Simulation summary

[DFT (r2SCAN)] LiRh₃Ga₂ (Cmmm): net moment = 0.00 μB/atom
[DFT (LDA)] Tl₃VO₄ (thallium(I) orthovanadate) (I4̄3m): net moment = 0.00 μB/atom
[DFT (r2SCAN)] CsNa₂Ba₂H₅Cl₂ (I4/mmm): net moment = 0.00 μB/atom
[DFT (r2SCAN)] TiGeSi (Fdd2): net moment = 0.00 μB/atom
[r2SCAN+rVV10] RbSc₄TaB₈O₂ (R3̄m): net moment = 0.00 μB/atom
[DFT (r2SCAN)] ZnBeSnSiN₄ (I4̄): net moment = 0.00 μB/atom
[r2SCAN+rVV10] wurtzite GeSi (P6₃mc): net moment = 0.00 μB/atom
[DFT (r2SCAN)] Hf₂₆Ta₄Mo₂C₁₉N₁₃ (P4/mmm): net moment = 0.00 μB/atom